Simulation summary

chlorinated monoclinic HfO2(-111), with 9.2 Cl per nm², reaction Hf* + 4 Cl* → Hf vacancy + HfCl4(g) at a top Hf atom (originally bonded to 4 O and 3 Cl), 1.31 nm² cell | rev-vdW-DF2//r2SCAN+rVV10 (remark: not checked against measurements; includes the strain of a crowded layer; may include a rearrangement of the surface) | desorption energy of the etching product 0.79 eV
pristine Ru(0001), bis(ethylcyclopentadienyl)ruthenium adsorbed on a full inhibitor layer of aniline (bound by aniline → C6H6N* + ½ H2; 1.9 per nm²), 1.57 nm² slab cell, gas phase at 10 Pa | transition-state theory on rev-vdW-DF2//r2SCAN+rVV10 (remark: not checked against measurements; with estimated vibrations) | common logarithm of the fraction of sites occupied by the intact molecule at equilibrium at 250 °C, disregarding reactions -6.9
InGaZnO<sub>4</sub> (amorphous, quench rate = 3 K/ps), O atom (neighbours Ga at 1.81 Å (which has 3 O), Zn at 1.89 Å (4 O), In at 2.16 Å (6 O); 2.97 Å from the defect) at an O vacancy (charge +1; the missing O was bonded to 1 In, 1 Ga and 2 Zn; nearest metals Ga at 1.8 Å, Zn at 2.1 Å, Zn at 2.5 Å, In at 2.6 Å and Ga at 3.5 Å) | HSE06 on r2SCAN geometries (remark: a learned potential made the glass; it may ionize in a larger cell; this form is never the stable one in HSE06) | s contribution to the local spin moment in the PAW sphere 0.005 electrons | atomic p spin population (PAW sphere) 0.042 electrons
amorphous Ga-Zn oxide (Ga:Zn = 1:2), O atom (bonded to 1 Ga and 3 Zn; 3.86 Å from the defect) at an O vacancy holding two H (charge +2; as one H on metal and a hydroxyl; the missing O was bonded to 2 Ga and 1 Zn; nearest metals Ga at 1.8 Å, Ga at 1.9 Å, Zn at 2.3 Å, Zn at 2.7 Å and Zn at 3.6 Å) | DFT-r2SCAN (remark: not checked against measurements; a learned potential made the glass; without the cell's charged background, about 0.2 eV higher per unit of positive charge; with the core hole its sign may differ) | initial-state O 1s core-level binding energy shift relative to the O average in the defect-free film -0.31 eV | initial-state O 1s core-level binding energy shift relative to the same atom in the defect-free structure 0.13 eV
polar orthorhombic (Pca21) Hf<sub>0.5</sub>Zr<sub>0.5</sub>O<sub>2</sub> with Gd on 6.25% of the cation sites and compensating vacancies on 1.56% of the O sites, (111) thin film, in-plane biaxial strain +3%, one Hf<sub>15</sub>Zr<sub>15</sub>Gd<sub>2</sub>O<sub>63</sub> quasirandom supercell, homogeneous ferroelectric switching with the path passing through the tetragonal polymorph | DFT-r2SCAN (remark: not checked against measurements) | polarization switching barrier 15.4 meV per formula unit | energy of the switched state referenced to the as-built state, dopants staying on the same sites 10.0 meV per formula unit | half the switched polarization along c 33.1 μC cm⁻²
(101) face of alpha-cristobalite SiO<sub>2</sub> carrying 4.9 hydroxyls per square nanometre as single silanols, F atom (in F2Si; bonded to Si; one of 2 alike) of reacted SiF2 (turned into F2HOSi (with OH from the slab, on Si)), areal coverage of 0.61 per square nanometer | HSE06 ΔSCF on r2SCAN+rVV10 geometries (remark: not checked against measurements; other products may be lower) | ΔE<sub>B</sub>(F 1s) relative to Si-bonded F in SiF<sub>2</sub> gas -0.73 eV
4H-silicon carbide, complex formed by interstitial N and interstitial O (N<sub>i</sub>–O<sub>i</sub>), 4H polytype, charge +1, on the C site with 4 Si at 1.89 Å, atom: O with 1 C at 1.46 Å and 2 Si at 1.68 to 1.73 Å, part of the defect | r2SCAN ΔSCF (remark: such values missed their lab check) | O 1s core-level shift with respect to O_C in the +2 charge state -0.42 eV | O 1s BE shift due to initial-state effects, relative to the O-on-C defect at q = +2 -1.37 eV | core-hole screening contribution to the O 1s binding-energy shift with respect to substitutional O_C with charge +2 0.95 eV
a-In-Ga-O (cation ratio In:Ga = 1:2), Ga atom (bonded to 6 O; 3.60 Å from the defect) at interstitial H (charge +1; as a hydroxyl; nearest metals Ga at 2.4 Å, In at 2.5 Å, Ga at 2.6 Å, In at 2.7 Å and Ga at 2.8 Å) | DFT-r2SCAN (remark: not checked against measurements; a learned potential made the glass; without the cell's charged background, about 0.2 eV higher per unit of positive charge; with the core hole its sign may differ) | initial-state Ga 1s core-level binding energy shift relative to the Ga average in the defect-free film -0.38 eV | initial-state Ga 1s core-level binding energy shift relative to the same atom in the defect-free structure 0.02 eV
beta-Ga2O3 (C2/m), C on O's site next to C on O's site, in its lowest form at each charge | DD-r2SCAN (remark: the supercell may bias an open shell's anisotropy; not checked against measurements) | dE_f/dε_∥ ((001) biaxial strain, tension positive, charge state +1, E<sub>F</sub> = E<sub>VBM</sub>) -50 meV/% | formation energy change per unit tensile strain under [100] uniaxial stress, q = +1, E<sub>F</sub> at the valence band maximum 42 meV/%
gas-phase dissociation InMe3(C2H4)⁺ → InMe2(C2H4) + CH3⁺ | ωB97M-V//ωB97X-D3(BJ) (remark: not checked against measurements) | dissociation energy D_0 4.73 eV
reaction HfF<sub>3</sub>(g) + e⁻ → HfF<sub>2</sub>⁻(g) + F(g) | r2SCAN-D4//ωB97X-D3(BJ) (remark: not checked against measurements) | 0 K thermochemical threshold energy 6.10 eV
L12 PbPd<sub>3</sub>, r2SCAN-optimized geometry | r2SCAN + Boltzmann transport with a constant relaxation time (remark: this method missed its lab check on Hall coefficients for a constant mean free path) | ordinary low-field Hall coefficient R<sub>H</sub> at 295 K (negative for electrons) 46.4 ×10⁻¹⁰ m³/C
single Ir atom on suspended h-BN monolayer with a tetravacancy centred on one N whose 6 edge atoms are each terminated by one H | HSE06+rVV10 on r2SCAN+rVV10 geometries (remark: the same calculation in r2SCAN+rVV10 missed its lab check) | relative energy of the permeation transition state (reference: isolated atom) -0.20 eV | transition-state energy for passing through the sheet, relative to an adatom on the pristine sheet 0.70 eV
sapphire (aluminum oxide), complex formed by C on the Al site and C on the O site (CAl–CO), q = +3, point group C1 | PBEsol at r2SCAN's lattice (remark: the structure may be metastable in r2SCAN) | avg. C–O separation (2 O neighbours, C of the defect nearer to its closest O) 1.396 Å | average C–O bond length (2 bonds) for the defect C atom farther from its nearest O 1.481 Å
diamond cubic Si (Fd-3m), Tc on Si's site, charge +1, spin 1, about Td symmetry, nucleus: Si with 3 Si at 2.36 Å and 1 Tc at 2.42 Å, 2.42 Å from the atom with the most spin, mean of 4 alike | DFT-HSE06 (remark: not fully relaxed) | Voronoi atomic spin population ρ -0.027 electrons | atomic s spin population ρ<sub>s</sub> (PAW sphere) -0.007 electrons | PAW-sphere p spin population of the atom -0.033 electrons | d contribution to the site's PAW-sphere spin magnetisation 0.008 electrons
Mo on Se's site beside a vacancy of Se across the layer in free-standing monolayer 2H-MoSe2 | dielectric-dependent range-separated hybrid r2SCAN (remark: such values missed their lab check) | (1+/0) CTL above the VBM 0.67 eV | (1+/0) CTL below the CBM 1.77 eV | position of the +1/0 defect transition level relative to E<sub>vac</sub> -5.32 eV | (0/1-) CTL above the VBM 1.77 eV | (0/1-) CTL below the CBM 0.67 eV | position of the 0/-1 defect transition level relative to E<sub>vac</sub> -4.22 eV